Pb3SnSSe3 (P1), neutral Pb vacancy (site 3 of 3), 32-atom cell, from the pure elements / r2SCAN / E_f: 1.69 eV
rhodium telluride (Rh₂Te) (P31m, trigonal), V_Te[0] (site 1 of 2), 27-atom cell, Rh-rich / rev-vdW-DF2 (remark: doubtful: it includes the strain energy of another functional's geometry) / E_f: 1.02 eV
CrTi3C3N (Cm), neutral N vacancy, 32-atom cell, from the pure elements / HSE06 (remark: doubtful: it includes the strain energy of another functional's geometry) / E_f: 3.18 eV
SnBiSbTe4, neutral Sn vacancy (site 2 of 2) in a sheet, 28-atom cell, from the pure elements / r2SCAN (remark: doubtful) / E_f: 1.34 eV
magnesium silver fluoride (MgAgF₄) (P2₁/c, monoclinic), Oᵢ[0], 24-atom cell, from the pure elements / MACE-MPA-0 (machine-learned potential) / E_f: 2.25 eV
lanthanum silver antimonide (LaAg₃Sb₂) (P-3m1, trigonal), La_Ag[0] (6-fold site), 36-atom cell, from the pure elements / MS0 (remark: doubtful: it includes the strain energy of another functional's geometry) / E_f: -1.23 eV
hafnium zirconium niobium nitride (Hf₂ZrNbN₄) (P4/mmm, tetragonal), Nb_Zr[0], 32-atom cell, from the pure elements / r2SCAN / E_f: 1.42 eV
copper bismuth molybdenum oxide (CuBiMo₂O₈) (P1, triclinic), Biᵢ[0], 36-atom cell, from the pure elements / PBEsol / E_f: 2.02 eV
In₆AlPSb₆ (P1, triclinic), V_In[0] (site 2 of 6), 28-atom cell, from the pure elements / LDA (remark: doubtful: it includes the strain energy of another functional's geometry) / E_f: 2.91 eV
PdSe6Br2 (P-1), neutral Se vacancy (site 3 of 3), 27-atom cell, from the pure elements / mBEEF (remark: doubtful: it includes the strain energy of another functional's geometry) / E_f: 0.46 eV
Zr-Mn-Pt compound ZrMnPt₂ (I4/mmm, tetragonal), Pt_Zr[0], 32-atom cell, from the pure elements / r2SCAN / E_f: 1.26 eV
Sr-Sc-Pt-Zn compound SrScPt₂Zn (I-4m2, tetragonal), Ptᵢ[0], 25-atom cell, from the pure elements / optB88-vdW (remark: doubtful: it includes the strain energy of another functional's geometry) / E_f: 1.20 eV
Hf-Mo-Ga compound Hf₂MoGa₅ (I4/mmm, tetragonal), Ga_Mo[0], 32-atom cell, from the pure elements / HSE06 (remark: doubtful: it includes the strain energy of another functional's geometry) / E_f: -1.12 eV
Co₂As₂O₇ (P1, triclinic), Fᵢ[0], 33-atom cell, from the pure elements / PBEsol (remark: not the ground state) / E_f: -1.96 eV
CrRu2Co (P4/mmm), neutral Ru-on-Co antisite, 32-atom cell, from the pure elements / r2SCAN (remark: doubtful) / E_f: -0.02 eV
Ta-Nb compound Ta₆Nb (R-3, rhombohedral), V_Nb[0], 35-atom cell, Ta-rich / r2SCAN / E_f: 3.15 eV